{"compound": "CrRu2Rh2", "space_group": "I4/mmm", "method": "r²SCAN", "G-modulus [GPa]": 163, "E-modulus [GPa]": 402}
{"compound": "Ba3Os5O15", "space_group": "P4/mbm", "method": "PBEsol", "G-modulus [GPa]": 83, "E-modulus [GPa]": 220}
{"compound": "HfMo4C5", "space_group": "I4/m", "method": "r²SCAN", "G-modulus [GPa]": 141, "E-modulus [GPa]": 362}
{"compound": "rhombohedral Ti7Ru4Os5Sb4", "space_group": "R3m, #160", "method": "r²SCAN", "G-modulus [GPa]": 108, "E-modulus [GPa]": 277}
{"compound": "rhombohedral Ni6MoO9", "space_group": "R-3, #148", "method": "r2SCAN+U", "G-modulus [GPa]": 85, "E-modulus [GPa]": 217}
{"compound": "orthorhombic Mn4Fe2GaGe", "space_group": "Amm2, #38", "method": "r²SCAN", "G-modulus [GPa]": 64, "E-modulus [GPa]": 160}
{"compound": "hexagonal Ti2B2C", "space_group": "P63/mmc, #194", "method": "r²SCAN", "G-modulus [GPa]": 233.8, "E-modulus [GPa]": 537}
{"compound": "Sn2Sb2Te5", "space_group": "C2/m", "method": "r2SCAN+rVV10", "G-modulus [GPa]": 21, "E-modulus [GPa]": 54}
{"compound": "orthorhombic Cr8GaGe3C4", "space_group": "Pmm2, #25", "method": "r²SCAN", "G-modulus [GPa]": 83, "E-modulus [GPa]": 211}
{"compound": "hexagonal FrHgSb", "space_group": "P63/mmc, #194", "method": "r2SCAN+rVV10", "G-modulus [GPa]": 14, "E-modulus [GPa]": 36}
{"compound": "tetragonal Fe2IrBe", "space_group": "P42/mmc, #131", "method": "r²SCAN", "G-modulus [GPa]": 85, "E-modulus [GPa]": 224}
{"compound": "monoclinic Sc2Br3", "space_group": "C2/m, #12", "method": "r2SCAN+rVV10", "G-modulus [GPa]": 12, "E-modulus [GPa]": 31}